Relaxed structures from a DFT study of N2 adsorbed on Ru(0001) precovered with 2.9 CH2CHCH2 per nm²

They can include metastable forms and reference structures, such as a clean host or a free molecule. Learned potentials proposed many of the starting structures, and made any amorphous part.

A slab (C9H15N2Ru64), relaxed in rev-vdW-DF2 with the first 32 atoms held:
90
Lattice="10.8425 0 0 -5.4212 9.3898 0 0 0 22.5" pbc="T T F"
Ru 0 1.565 6
Ru 2.711 1.565 6
Ru 5.421 1.565 6
Ru 8.132 1.565 6
Ru -1.355 3.912 6
Ru 1.355 3.912 6
Ru 4.066 3.912 6
Ru 6.777 3.912 6
Ru -2.711 6.26 6
Ru 0 6.26 6
Ru 2.711 6.26 6
Ru 5.421 6.26 6
Ru -4.066 8.607 6
Ru -1.355 8.607 6
Ru 1.355 8.607 6
Ru 4.066 8.607 6
Ru 1.355 0.783 8.138
Ru 4.066 0.783 8.138
Ru 6.777 0.783 8.138
Ru 9.487 0.783 8.138
Ru 0 3.13 8.138
Ru 2.711 3.13 8.138
Ru 5.421 3.13 8.138
Ru 8.132 3.13 8.138
Ru -1.355 5.477 8.138
Ru 1.355 5.477 8.138
Ru 4.066 5.477 8.138
Ru 6.777 5.477 8.138
Ru -2.711 7.825 8.138
Ru 0 7.825 8.138
Ru 2.711 7.825 8.138
Ru 5.421 7.825 8.138
Ru 0.005 1.546 10.276
Ru 2.716 1.561 10.275
Ru 5.42 1.562 10.27
Ru 8.134 1.572 10.26
Ru -1.346 3.895 10.251
Ru 1.356 3.907 10.275
Ru 4.066 3.905 10.259
Ru 6.781 3.903 10.275
Ru 5.431 6.241 10.251
Ru -2.702 6.255 10.278
Ru 0.008 6.256 10.261
Ru 2.712 6.255 10.282
Ru -4.053 8.616 10.254
Ru -1.359 8.598 10.275
Ru 1.37 8.6 10.273
Ru 4.06 8.611 10.268
Ru 1.35 0.8 12.313
Ru 6.782 0.761 12.304
Ru 0.027 3.1 12.323
Ru 2.705 3.116 12.319
Ru 8.12 3.132 12.3
Ru 4.068 5.486 12.324
Ru 6.825 5.479 12.336
Ru 0.019 7.845 12.309
Ru 2.68 7.826 12.333
Ru 5.399 7.828 12.345
Ru 4.058 0.746 12.386
Ru 5.446 3.117 12.378
Ru -1.342 5.465 12.367
Ru 1.372 5.478 12.386
Ru -2.743 7.783 12.355
Ru 9.461 0.823 12.463
C -3.933 6.894 14.217
C 4.385 7.013 14.182
H 4.335 5.892 14.335
N 9.358 0.928 14.398
C 4.127 2.215 14.4
C 0.106 4.711 14.388
H 6.852 5.78 14.402
H 3.195 2.821 14.475
C 5.372 2.931 14.535
H 0.131 3.595 14.453
C -1.181 5.337 14.521
C 5.671 7.612 14.468
C 3.957 0.799 14.555
C 1.359 5.386 14.555
H 3.508 7.502 14.638
H -3.047 7.278 14.748
H 2.968 0.466 14.889
H 6.208 2.348 14.944
H -1.986 4.693 14.894
H 2.199 4.786 14.915
H 4.789 0.248 15.006
H 5.302 3.93 14.976
H -1.162 6.331 14.985
H 1.311 6.389 14.995
H 5.71 8.539 15.045
N 9.306 0.996 15.524

A slab (C9H15N2Ru64), relaxed in rev-vdW-DF2 with the first 32 atoms held:
90
Lattice="10.8425 0 0 -5.4212 9.3898 0 0 0 22.5" pbc="T T F"
Ru 0 1.565 6
Ru 2.711 1.565 6
Ru 5.421 1.565 6
Ru 8.132 1.565 6
Ru -1.355 3.912 6
Ru 1.355 3.912 6
Ru 4.066 3.912 6
Ru 6.777 3.912 6
Ru -2.711 6.26 6
Ru 0 6.26 6
Ru 2.711 6.26 6
Ru 5.421 6.26 6
Ru -4.066 8.607 6
Ru -1.355 8.607 6
Ru 1.355 8.607 6
Ru 4.066 8.607 6
Ru 1.355 0.783 8.138
Ru 4.066 0.783 8.138
Ru 6.777 0.783 8.138
Ru 9.487 0.783 8.138
Ru 0 3.13 8.138
Ru 2.711 3.13 8.138
Ru 5.421 3.13 8.138
Ru 8.132 3.13 8.138
Ru -1.355 5.477 8.138
Ru 1.355 5.477 8.138
Ru 4.066 5.477 8.138
Ru 6.777 5.477 8.138
Ru -2.711 7.825 8.138
Ru 0 7.825 8.138
Ru 2.711 7.825 8.138
Ru 5.421 7.825 8.138
Ru -4.056 8.62 10.229
Ru 0.008 1.554 10.278
Ru 2.72 1.56 10.277
Ru 5.428 1.557 10.252
Ru 8.132 1.565 10.271
Ru -1.354 3.899 10.25
Ru 1.354 3.914 10.269
Ru 4.066 3.918 10.258
Ru 6.778 3.905 10.266
Ru -2.698 6.249 10.283
Ru 0.003 6.248 10.263
Ru 2.715 6.257 10.272
Ru 5.411 6.26 10.267
Ru -1.359 8.607 10.281
Ru 1.366 8.599 10.27
Ru 4.059 8.605 10.265
Ru 6.778 0.744 12.331
Ru 1.371 0.814 12.314
Ru 0.016 3.114 12.325
Ru 2.708 3.118 12.3
Ru 8.129 3.136 12.299
Ru 6.753 5.436 12.331
Ru -2.729 7.83 12.321
Ru 0.011 7.809 12.295
Ru 2.681 7.831 12.315
Ru 4.066 0.74 12.402
Ru 5.419 3.099 12.358
Ru -1.364 5.471 12.379
Ru 1.39 5.482 12.382
Ru 4.118 5.475 12.378
Ru 5.428 7.85 12.364
Ru 9.464 0.806 12.454
C 5.388 5.879 14.216
H 6.432 5.435 14.337
C -4.309 8.147 14.268
H 6.292 0.76 14.413
N 9.424 0.902 14.393
C 5.325 1.327 14.355
H 0.039 3.602 14.43
C 0.053 4.721 14.376
H -3.317 7.63 14.376
C 5.411 2.764 14.495
C 1.339 5.335 14.547
C -1.219 5.376 14.539
C 5.368 7.319 14.461
C 4.136 0.562 14.573
H -4.309 9.135 14.743
H 6.359 3.132 14.905
H -2.033 4.746 14.917
H 2.147 4.674 14.881
H 4.736 5.271 14.859
H -1.159 8.909 14.878
H 4.534 3.217 14.977
H 1.355 6.325 15.018
H -1.183 6.367 15.01
H 4.521 7.734 15.014
H 3.299 1.075 15.058
N 9.411 0.965 15.52

A slab (C9H15N2Ru64), relaxed in rev-vdW-DF2 with the first 32 atoms held:
90
Lattice="10.8425 0 0 -5.4212 9.3898 0 0 0 22.5" pbc="T T F"
Ru 0 1.565 6
Ru 2.711 1.565 6
Ru 5.421 1.565 6
Ru 8.132 1.565 6
Ru -1.355 3.912 6
Ru 1.355 3.912 6
Ru 4.066 3.912 6
Ru 6.777 3.912 6
Ru -2.711 6.26 6
Ru 0 6.26 6
Ru 2.711 6.26 6
Ru 5.421 6.26 6
Ru -4.066 8.607 6
Ru -1.355 8.607 6
Ru 1.355 8.607 6
Ru 4.066 8.607 6
Ru 1.355 0.783 8.138
Ru 4.066 0.783 8.138
Ru 6.777 0.783 8.138
Ru 9.487 0.783 8.138
Ru 0 3.13 8.138
Ru 2.711 3.13 8.138
Ru 5.421 3.13 8.138
Ru 8.132 3.13 8.138
Ru -1.355 5.477 8.138
Ru 1.355 5.477 8.138
Ru 4.066 5.477 8.138
Ru 6.777 5.477 8.138
Ru -2.711 7.825 8.138
Ru 0 7.825 8.138
Ru 2.711 7.825 8.138
Ru 5.421 7.825 8.138
Ru 6.774 3.895 10.242
Ru -1.332 8.604 10.234
Ru 0.004 1.567 10.255
Ru 2.713 1.566 10.283
Ru 5.424 1.562 10.268
Ru 8.138 1.552 10.267
Ru -1.342 3.89 10.272
Ru 1.354 3.9 10.262
Ru 4.064 3.911 10.273
Ru -2.707 6.252 10.274
Ru 0.008 6.269 10.277
Ru 2.727 6.257 10.265
Ru 5.429 6.258 10.277
Ru -4.059 8.585 10.274
Ru 1.366 8.601 10.27
Ru 4.082 8.588 10.269
Ru 1.312 0.788 12.323
Ru 4.066 0.758 12.322
Ru 9.475 0.773 12.292
Ru 5.423 3.118 12.296
Ru 6.78 5.441 12.309
Ru -1.31 5.474 12.324
Ru 1.376 5.514 12.312
Ru 0.031 7.809 12.308
Ru 2.719 7.838 12.306
Ru 2.72 3.115 12.374
Ru 8.113 3.119 12.392
Ru -0.035 3.185 12.385
Ru 4.099 5.502 12.381
Ru -2.677 7.818 12.399
Ru 5.454 7.881 12.393
Ru 6.772 0.75 12.452
C -0.849 4.117 14.229
C -4.519 8.859 14.237
H 1.061 0.595 14.334
H -1.073 5.241 14.304
C -1.969 8.677 14.315
H 3.522 0.402 14.407
N 6.713 0.691 14.392
C 7.457 3.87 14.355
C 2.817 4.719 14.37
H 1.841 5.26 14.437
C 2.779 3.285 14.526
C 8.784 3.32 14.469
H 7.363 4.975 14.46
C 3.986 5.535 14.543
C -3.284 8.101 14.474
H 6.64 3.334 14.848
H -1.133 8.172 14.812
H 1.854 2.862 14.929
H -0.012 3.967 14.929
H 3.811 6.564 14.876
H 5.468 8.643 14.896
H 8.903 2.364 14.989
H 3.68 2.84 14.969
H 4.848 5.057 15.024
H -3.366 7.167 15.038
N 6.661 0.662 15.519

A slab (C9H15N2Ru64), relaxed in rev-vdW-DF2 with the first 32 atoms held:
90
Lattice="10.8425 0 0 -5.4212 9.3898 0 0 0 22.5" pbc="T T F"
Ru 0 1.565 6
Ru 2.711 1.565 6
Ru 5.421 1.565 6
Ru 8.132 1.565 6
Ru -1.355 3.912 6
Ru 1.355 3.912 6
Ru 4.066 3.912 6
Ru 6.777 3.912 6
Ru -2.711 6.26 6
Ru 0 6.26 6
Ru 2.711 6.26 6
Ru 5.421 6.26 6
Ru -4.066 8.607 6
Ru -1.355 8.607 6
Ru 1.355 8.607 6
Ru 4.066 8.607 6
Ru 1.355 0.783 8.138
Ru 4.066 0.783 8.138
Ru 6.777 0.783 8.138
Ru 9.487 0.783 8.138
Ru 0 3.13 8.138
Ru 2.711 3.13 8.138
Ru 5.421 3.13 8.138
Ru 8.132 3.13 8.138
Ru -1.355 5.477 8.138
Ru 1.355 5.477 8.138
Ru 4.066 5.477 8.138
Ru 6.777 5.477 8.138
Ru -2.711 7.825 8.138
Ru 0 7.825 8.138
Ru 2.711 7.825 8.138
Ru 5.421 7.825 8.138
Ru 8.127 1.56 10.234
Ru -1.356 3.919 10.25
Ru -4.072 8.603 10.248
Ru 0.016 1.562 10.278
Ru 2.718 1.568 10.251
Ru 5.431 1.564 10.27
Ru 1.36 3.918 10.272
Ru 4.065 3.911 10.273
Ru 6.783 3.911 10.271
Ru -2.705 6.261 10.28
Ru 0.005 6.261 10.263
Ru 2.719 6.259 10.252
Ru 5.434 6.252 10.274
Ru -1.362 8.606 10.268
Ru 1.36 8.605 10.284
Ru 4.062 8.607 10.28
Ru 4.086 0.776 12.297
Ru 6.748 0.767 12.333
Ru 9.472 0.779 12.323
Ru 0.022 3.148 12.33
Ru 2.692 3.109 12.297
Ru -1.343 5.491 12.34
Ru 4.096 5.497 12.322
Ru 6.753 5.484 12.313
Ru -0.013 7.845 12.302
Ru 5.429 7.82 12.318
Ru 1.367 0.797 12.375
Ru 8.129 3.135 12.405
Ru 1.371 5.475 12.373
Ru -2.709 7.807 12.379
Ru 2.723 7.826 12.387
Ru 5.38 3.136 12.457
C -1.276 3.853 14.134
C 8.254 1.724 14.167
H 9.208 1.122 14.312
H -0.301 3.297 14.329
N 5.181 3.104 14.387
H 3.7 5.813 14.449
C 2.706 6.322 14.387
C -3.885 8.679 14.42
C 1.498 0.723 14.544
C 8.363 3.13 14.507
C 1.547 5.484 14.533
H 5.985 8.146 14.512
H 7.402 1.183 14.618
H -1.194 4.872 14.566
C 2.711 7.747 14.559
C -2.708 7.867 14.552
H 2.405 1.191 14.944
H 1.743 4.465 14.886
H -2.862 6.85 14.927
H 3.637 8.19 14.937
H 0.58 1.143 14.967
H 0.684 5.958 15.014
H 1.803 8.177 14.997
H -1.82 8.362 14.962
H 7.609 3.611 15.131
N 5.06 3.078 15.509

A slab (C9H15N2Ru64), relaxed in rev-vdW-DF2 with the first 32 atoms held:
90
Lattice="10.8425 0 0 -5.4212 9.3898 0 0 0 22.5" pbc="T T F"
Ru 0 1.565 6
Ru 2.711 1.565 6
Ru 5.421 1.565 6
Ru 8.132 1.565 6
Ru -1.355 3.912 6
Ru 1.355 3.912 6
Ru 4.066 3.912 6
Ru 6.777 3.912 6
Ru -2.711 6.26 6
Ru 0 6.26 6
Ru 2.711 6.26 6
Ru 5.421 6.26 6
Ru -4.066 8.607 6
Ru -1.355 8.607 6
Ru 1.355 8.607 6
Ru 4.066 8.607 6
Ru 1.355 0.783 8.138
Ru 4.066 0.783 8.138
Ru 6.777 0.783 8.138
Ru 9.487 0.783 8.138
Ru 0 3.13 8.138
Ru 2.711 3.13 8.138
Ru 5.421 3.13 8.138
Ru 8.132 3.13 8.138
Ru -1.355 5.477 8.138
Ru 1.355 5.477 8.138
Ru 4.066 5.477 8.138
Ru 6.777 5.477 8.138
Ru -2.711 7.825 8.138
Ru 0 7.825 8.138
Ru 2.711 7.825 8.138
Ru 5.421 7.825 8.138
Ru 5.434 6.24 10.25
Ru -0.002 1.552 10.278
Ru 2.713 1.557 10.273
Ru 5.421 1.561 10.267
Ru 8.14 1.573 10.252
Ru -1.348 3.898 10.255
Ru 1.354 3.91 10.275
Ru 4.067 3.904 10.269
Ru 6.779 3.894 10.287
Ru -2.714 6.266 10.285
Ru 0.008 6.259 10.255
Ru 2.714 6.252 10.279
Ru -4.052 8.612 10.254
Ru -1.356 8.6 10.273
Ru 1.369 8.597 10.263
Ru 4.062 8.605 10.266
Ru 1.356 0.78 12.312
Ru 6.78 0.758 12.296
Ru 2.709 3.119 12.321
Ru 8.128 3.125 12.309
Ru -1.334 5.48 12.31
Ru 4.08 5.488 12.322
Ru 6.853 5.461 12.339
Ru 0.014 7.847 12.305
Ru 2.673 7.825 12.315
Ru 4.05 0.744 12.384
Ru 9.452 0.786 12.448
Ru 0.016 3.112 12.373
Ru 5.444 3.108 12.385
Ru 1.372 5.497 12.392
Ru -2.748 7.764 12.382
Ru 5.393 7.803 12.358
C 4.585 6.98 14.249
C -3.714 6.851 14.252
N 9.324 0.715 14.382
C 4.099 2.264 14.387
H 3.187 2.908 14.448
C 0.091 4.853 14.36
H -0.865 5.439 14.404
H 7.026 5.73 14.393
H 4.537 5.861 14.366
C 3.883 0.853 14.545
C 5.361 2.943 14.546
C -0.047 3.425 14.516
C 5.881 7.579 14.472
C 1.291 5.607 14.56
H 3.724 7.465 14.725
H 2.877 0.555 14.865
H -1.027 3.107 14.883
H 1.177 6.651 14.87
H -2.852 7.157 14.865
H 4.686 0.282 15.023
H 6.176 2.335 14.96
H 0.782 2.913 15.025
H 5.317 3.946 14.981
H 2.125 5.087 15.046
H -4.916 8.52 15.027
N 9.255 0.658 15.507
